Calculated properties

1. CaSrO2 [P4/mmm, #123]: r2SCAN √⟨u²⟩ per Cartesian component for Sr at 298 K 0.069 Å, √⟨u²⟩ per Cartesian component for Ca at 298 K 0.084 Å, √⟨u²⟩ per Cartesian component for O at 298 K 0.091 Å
2. Bi5Gd3O12 [I-43m, #217]: r2SCAN √⟨u²⟩ per Cartesian component for Gd at 298 K 0.082 Å, √⟨u²⟩ per Cartesian component for Bi at 298 K 0.079 Å, √⟨u²⟩ per Cartesian component for O at 298 K 0.099 Å
3. GdSO4Cl [P21/c, #14]: r2SCAN √⟨u²⟩ per Cartesian component for Gd at 298 K 0.083 Å, √⟨u²⟩ per Cartesian component for S at 298 K 0.076 Å, √⟨u²⟩ per Cartesian component for Cl at 298 K 0.115 Å, √⟨u²⟩ per Cartesian component for O at 298 K 0.111 Å
4. Ga2O(PO4) [P-1]: r2SCAN √⟨u²⟩ per Cartesian component for Ga at 298 K 0.079 Å, √⟨u²⟩ per Cartesian component for P at 298 K 0.060 Å, √⟨u²⟩ per Cartesian component for O at 298 K 0.078 Å